{"formula": "orthorhombic ZnK2Se2", "sg": "Ibam, #72", "xc": "r2SCAN+rVV10 shifted to the HSE06 gap", "E_onset (direct absorption, α = 1/μm) [eV]": 3.33, "calculated excess of the optical onset over the energy gap [eV]": 0.03, "E_onset (direct absorption, α = 10/μm) [eV]": 4.12, "direct optical absorption coefficient α at λ = 589 nm [per μm]": 0.00, "ideal solar cell efficiency η (thickness L = 0.5 μm, direct absorption) [%]": 2.1}
{"formula": "monoclinic C14H12CoN4O2", "sg": "C2/c, #15", "xc": "r2SCAN+rVV10", "average volume per atom [Å³ per atom]": 10.1}